Computed values

An O atom (bonded to 1 In and 2 Ga; 2.75 Å from the defect) at an O vacancy holding two H (charge 0; as two H on metals; the missing O was bonded to 1 In, 2 Ga and 1 Zn; nearest metals Ga at 1.8 Å, Ga at 2.1 Å, In at 2.1 Å, Zn at 2.6 Å and Zn at 3.6 Å) in a-InGaZnO (In:Ga:Zn = 1:2:1) was studied in HSE06 on r2SCAN geometries (remark: such values missed their lab check; a learned potential made the glass), where its nuclear quadrupole coupling constant C_Q of ¹⁷O equals 6.49 MHz. Within HISS + one-dimensional multiphonon theory with HSE06 coupling, silicon on the nitrogen site in GaN (gallium nitride) (total spin moment of 1 μB in the +4 charge state and 0 μB in the +3 charge state, with a metastable structure in the +4 charge state) (remark: it has rearranged away from the named sites; one charge is never the lowest (negative U); the same atoms are lower as another defect; an unsure charge correction; the repulsion is overstated; such values missed their lab check badly, and real capture can be far faster) is found to have a hole-capture cross section of the +3 charge state at room temperature, direct multiphonon process of 2.8e-21 cm². dissociative electron attachment to gas-phase Co(CO)(NO)(N₂) producing Co(CO)(NO)⁻ and N₂ was studied in B2GP-PLYP-D3(BJ)//ωB97X-D3(BJ) (remark: not checked against measurements), where its thermochemical threshold at 0 K equals -0.69 eV. A native silicon interstitial in zinc-blende Si₀.₅Ge₀.₅ (alloy with ordered site occupancies, energetically preferred defect structure taken separately for each charge) was studied in hybrid DFT (HSE06) (remark: not checked against measurements), where its formation energy change ΔE_form at the VBM for defect charge +2 and a -1.5% hydrostatic change in cell volume equals 132 meV, its formation energy change ΔE_form at the VBM for defect charge +2 and a +1.5% hydrostatic change in cell volume equals -127 meV, its strain-induced change in formation energy of the defect in charge state +2 with the Fermi level at the valence band maximum, most favourable orientation, (001) biaxial strain of -2% equals 417 meV, its strain-induced change in formation energy of the defect in charge state +2 with the Fermi level at the valence band maximum, most favourable orientation, (001) biaxial strain of +2% equals 122 meV, its ΔE_form (-1% strain, uniaxial stress ∥ [110], q = +2, EF at VBM, most stable orientation) equals 195 meV and its ΔE_form (+1% strain, uniaxial stress ∥ [110], q = +2, EF at VBM, most stable orientation) equals 28 meV. the reaction [Ru(C₆H₅N₃)(H₂O)₅]²⁺ ⇌ [Ru(C₆H₄N₃)(H₂O)₅]⁺ + H⁺ in aqueous solution (ligand, in any protonation state: benzotriazole) was studied in ωB97M-V/C-PCM//B3LYP-D4 with no outer waters and a literature proton hydration energy (remark: the same calculation in ωB97M-V/SMD missed its lab check), where its acid dissociation constant (pKa) at 25 °C equals -0.2. Within r2SCAN+rVV10 on rescaled rev-vdW-DF2 geometries, substitutional I at the Al site 2.2 Å below the Al/Ir-terminated IrAl(110) surface (remark: the same calculation in rev-vdW-DF2 missed its lab check on pure metals; metastable, as the impurity lies over 1 eV lower away from the site) is found to have a substitution energy of I for Al (I referenced to gas-phase HI minus ½ H₂, Al to solid Al) of 6.93 eV and a segregation energy E_seg with respect to the same type of site at a depth of 4.4 Å (negative if this site is favoured) of -1.30 eV. Within spin-polarized r2SCAN+rVV10 on geometries relaxed without spin, a wurtzite AlN(0001) capacitor with shorted VN(110) electrodes (single-domain film of 8 cation layers, sharp interfaces, rocksalt VN electrodes strained to the film lattice) (remark: the same calculation in HSE06 missed its lab check; the electrode is strained by up to 7.3%; an electrode reconstructed) is found to have a Φn (P pointing away from the interface) of 3.00 eV, an electron barrier height for polarization directed toward the interface of 2.52 eV, a Schottky barrier for holes ΦBp (P away from the contact) of 1.91 eV and a p-type Schottky barrier with polarisation pointing towards the interface of 2.39 eV. CHNH* dissociation to HCN* + H* on Si-terminated IrSi(011) (cell axes ordered b < a < c) was studied in optB88-vdW//rev-vdW-DF2 (remark: not checked against measurements), where its energy of reaction with all species adsorbed separately equals 0.78 eV. the elementary step cyclo[CH₂CH₂CH₂CH₂CH₂]* → cyclo[CH₂CH₂CH₂CH₂CH]* + H* on the N/Ti-terminated TiN(100) surface was studied in RPBE//rev-vdW-DF2 (remark: not checked against measurements), where its energy of reaction with all species adsorbed separately equals 1.29 eV. Within PBE0-D3(BJ)//ωB97X-D3(BJ), the gas-phase dissociative ionization e⁻ + InH3 → InH2⁺ + H + 2 e⁻ (remark: not checked against measurements) is found to have a thermochemical threshold at 0 K of 9.62 eV. Within binary-encounter-Bethe (BEB) theory on Hartree-Fock orbitals with an ωB97M-V threshold, gaseous cyclohexanone (remark: not checked against measurements) is found to have an ionization rate constant Kiz for Maxwellian electrons at Te = 2 eV of 2.3e-16 m³/s, an ionization rate constant Kiz for Maxwellian electrons at Te = 3 eV of 2e-15 m³/s, an ionization rate constant Kiz for Maxwellian electrons at Te = 5 eV of 1.5e-14 m³/s and an ionization rate constant Kiz for Maxwellian electrons at Te = 10 eV of 8.9e-14 m³/s. The band of the umbrella of CH3 bonded to Si (9 modes per cell) on CH₃-functionalized Si(111) surface with one group bonded to each top-layer Si (1.2 nm² per periodic cell) was studied in r2SCAN+rVV10 (remark: not checked against measurements; this method's intensities are noisy on Si and Ge, and weak ones by twofold or more), where its IIR per cell (E ⊥ surface) equals 43 km/mol. Within r2SCAN+rVV10//rev-vdW-DF2, SiF₂ on Co/Si-terminated CoSi₂(110) (remark: the same calculation in rev-vdW-DF2 missed its lab check on binding energies) is found to have a harmonic free energy of adsorption at 10 Pa and 200 °C of -1.16 eV, a harmonic free energy of adsorption at 10 Pa and 300 °C of -0.91 eV and a harmonic free energy of adsorption at 10 Pa and 400 °C of -0.66 eV. 6-layer WSe₂ with AbA BcB AbA BcB AbA BcB stacking (anion positions in capital letters, lowest atomic plane first) was studied in r2SCAN+rVV10, where its lattice const. (fixed to the 1L value) equals 3.303 Å, its Δφ (electrostatic potential in vacuum, above minus below) equals -47.4 mV and its out-of-plane polarization P_2D (positive upward) equals -0.420 pC/m. A C atom (in C12H30HfN3; bonded to 3 H and C; one of 6 alike) of the adsorbed product of the step O-H* + Hf(NEt2)4 → O-Hf(NEt2)3* + HNEt2 on α-cristobalite SiO₂(101) surface with 4.9 single silanol groups per nm² (θ = 0.61 nm⁻²) was studied in HSE06 ΔSCF on r2SCAN+rVV10 geometries (remark: its lab check passed, but had no case like this; the product may have lower forms), where its BE(C 1s) relative to E_vac of the surface prior to adsorption (single-line experimental calibration) equals 289.83 eV. Interstitial Mn in ZnInGaO4 in R3m was studied in DFT (r2SCAN), where its Q_Bader(Mn), q = +2 equals 1.41 e. Within r2SCAN-D4//ωB97X-D3(BJ), the gas-phase dissociative electron attachment e⁻ + GaMe3(OH2) → GaMe3⁻ + H2O (remark: not checked against measurements) is found to have a thermochemical threshold at 0 K of 0.46 eV. ullmannite-type NiSbSe (geometry optimized at the r²SCAN level) was studied in r2SCAN + Boltzmann transport with a constant relaxation time (remark: this method missed its lab check on Hall coefficients for a constant mean free path; the mean Hall coefficient's sign depends on the scattering that is assumed), where its initial slope dρ_H/dB of the ordinary Hall resistivity at 295 K (negative if electron-like) equals -5.55 ×10⁻¹⁰ m³/C. Within r2SCAN+rVV10, t-phase ZrO₂ (space group P42/nmc) (epitaxially strained to the (101) plane of the polar phase at -2% biaxial strain, in its own lowest-energy orientation) is found to have a mass density of 6.202 g/cm3 and an effective frequency of the polar lattice vibrations of 243 cm^-1. the gas-phase reaction MoCl3(NMe2)2 → MoCl2(NMe2)2 + Cl was studied in PBE0-D3(BJ), where its reactant Mo-Cl distance to the leaving group equals 2.357 Å, its total bond order to the leaving ligand (Wiberg-Mayer analysis) equals 0.69, its relaxed force constant of the dissociating bond equals 160 N/m, its sum of Bader atomic charges over the leaving ligand in the reactant equals -0.59 e and its De (frozen fragment geometries) equals 385 kJ/mol. Within r2SCAN with HSE06 band edges, lanthanum on the aluminum site in ordered Sc₀.₁₂₅Al₀.₈₇₅N in Cm (ordered alloy, Wyckoff position 2a, coordinated by 4 N at an average distance of 1.91 Å) (remark: a charge may not be stable) is found to have a lowest charge state that is stable of -1 e. SiFN(CH₃)₂ adsorbed on δ-Ni₂Si(100) (b < a < c setting) with Ni termination was studied in rev-vdW-DF2 (remark: this method missed its lab check), where its formation energy with gas-phase CH₄, NH₃, SiH₄, HF and H₂ molecules as reference equals -1.49 eV. Within hybrid DFT (HSE06), a Si dangling bond back-bonded to three Si atoms near the interface of a Si(001)/SiO₂/Al-doped HfO₂ stack (0.7 Å deep in Si, interface 4, bottom Si(001)/SiO₂ interface) (remark: one site in one model; this method failed its lab check) is found to have a thermodynamic charge-state transition energy (+1/0) from the top of the silicon valence band of 0.08 eV, an energy from the +1/0 defect level up to the conduction band minimum of silicon of 1.05 eV, an Et − Ev (+1/0), a-HfO₂ of 3.64 eV, a (+1/0) charge transition level below the CBM of amorphous HfO₂ of 1.92 eV, an Et − Ev (+1/0), a-SiO₂ of 3.89 eV and a (+1/0) charge transition level below the CBM of amorphous SiO₂ of 3.58 eV. Ru(dmbd)(CO)3 adsorbed on Ru(0001) precovered with 0.6 dmbd per nm² (1.59 nm² cell, dmbd: 2,3-dimethylbutadiene) was studied in RPBE//rev-vdW-DF2 (remark: the same calculation in rev-vdW-DF2 missed its lab check on clean surfaces; a ligand is bound by another atom than usual), where its adsorption energy (negative values indicate binding) equals -0.81 eV.